Computed values

Task: estimate the rev-vdW-DF2 result for the band of the umbrella of CH3 bonded to O (one mode per cell) at the reacting site after the step O-HfCl3* + MeOH → O-HfCl2(OMe)* + HCl (earlier: HfCl4 binds at O-H and loses Cl as HCl) on α-cristobalite SiO2(101) slab bearing 4.9 single silanols (≡Si-OH) per square nanometer of surface (1.6 nm² surface cell) (remark: not checked against measurements; the product may have lower forms).
Answer: out-of-plane IR intensity per cell 0.3 km/mol